Compound, Symmetry, System, Functional, Remark, Result, measured
NiAs-type VP, P63/mmc, -, PBE, -, "near-Fermi-level density of states (DOS, window half-width ≈ 0.2 eV) 0.647 states/eV per atom; average electron speed at the Fermi level 2.298 10⁵ m/s", -
Cu, -, -, r2SCAN, -, "near-Fermi-level density of states (DOS, window half-width ≈ 0.2 eV) 0.285 states/eV per atom; average electron speed at the Fermi level 11.41 10⁵ m/s; isotropically averaged Drude plasma energy 9.268 eV; product of resistivity and electron mean free path, averaged over directions 6.574 10⁻¹⁶ Ω m²", plasma energy 9.3 eV (bulk)
HfTaCN, P4/mmm, -, AM05, -, "near-Fermi-level density of states (DOS, window half-width ≈ 0.2 eV) 0.311 states/eV per atom; average electron speed at the Fermi level 9.132 10⁵ m/s", -
Ti2CGe MAX phase, P63/mmc, +2% biaxial strain in the (0001) plane, PBE, -, "near-Fermi-level density of states (DOS, window half-width ≈ 0.2 eV) 0.407 states/eV per atom", -
B2 AlCo, Pm-3m, -, WC, -, "near-Fermi-level density of states (DOS, window half-width ≈ 0.2 eV) 0.403 states/eV per atom; average electron speed at the Fermi level 2.934 10⁵ m/s", -
Ru2LaP2, I4/mmm, with the lattice vectors of LaRu2Si2, r2SCAN, -, "near-Fermi-level density of states (DOS, window half-width ≈ 0.2 eV) 0.421 states/eV per atom; isotropically averaged Drude plasma energy 3.698 eV; Drude plasma frequency for light polarized in the basal plane 2.928 eV; intraband plasma energy for polarisation parallel to the c axis 4.886 eV; product of resistivity and electron mean free path, averaged over directions 19.62 10⁻¹⁶ Ω m²; basal-plane resistivity scaling figure of merit (ρ0λ) 29.23 10⁻¹⁶ Ω m²", -
full-Heusler Pd2LiGe, -, -, AM05, -, "near-Fermi-level density of states (DOS, window half-width ≈ 0.2 eV) 0.433 states/eV per atom; average electron speed at the Fermi level 7.383 10⁵ m/s", -
L11 PtCu, R-3m, "+3% biaxial strain in the (0001) plane, other dimensions held", PBE, doubtful, "near-Fermi-level density of states (DOS, window half-width ≈ 0.2 eV) 0.504 states/eV per atom; mean in-plane stress σ∥ (positive = tensile) 11.68 GPa", -